compound	symmetry	system	functional	remark	result	observed
Sc4RhCo2Hg	R-3m	+2.4% biaxial strain in the (0001) plane, other dimensions held	MACE-MPA-0 (machine-learned potential)	-	energy relative to the unstrained cell 12.83 meV/atom; mean in-plane stress, positive in tension 4.682 GPa	-
Ta2GaC MAX phase	P63/mmc	+2.25% uniaxial strain along [1-100], other dimensions held	GGA-PBEsol	-	density of states within about 0.2 eV of the Fermi level 0.397 states/eV per atom; energy relative to the unstrained cell 7.183 meV/atom; uniaxial stress, positive in tension 7.353 GPa	-
ordered In₀.₅Al₀.₅Cl₃	C2	+0.5% uniaxial strain along [100]	HSE06+D3	-	longest distance from Al to its first shell of neighbours 2.333 Å; mean transverse strain -0.126 %	-
ordered In₄BiAs₀.₅P₁.₅	Pm	-	r²SCAN	-	mean distance from the In site to its first shell of neighbours 2.908 Å	-
GaLa₂Ru₂Si	P4mm	-	r²SCAN	-	density of states within about 0.2 eV of the Fermi level 0.792 states/eV per atom	-
Nb2MoNi	P4/mmm	-	SCAN+rVV10	-	volume 15.3 Å³ per atom	-
As₂SnZn	Fdd2	-	HSE	-	theoretical band gap 0.74 eV	As2SnZn (sphalerite): band gap 0.7 eV (298 K, approximate, high-temperature form)
GeLi₂PbS₃Se	Cm	-	PET-OMat-S (machine-learned potential)	-	formation energy -0.80 eV per atom	-
In2Ga2ZnCuO8	Pm	-2% uniaxial strain along [010]	HSE	-	largest spin moment on one atom 0.777 μB	-
CsIH6	R-3m	-	HSE	-	volume 20.2 Å³ per atom	-
C₄N₅Se₃	P-1	-	LDA	doubtful: the average over energy may be far from the value at the Fermi level itself, and can even change the other way	density of states within about 0.4 eV of the Fermi level 0.189 states/eV per atom	-
ZnSe	P63mc	-2.4% uniaxial strain along [11-20], other dimensions held	HISS	-	theoretical smallest direct gap 2.972 eV	unstrained ZnSe (F-43m): band gap 2.58 eV (298 K)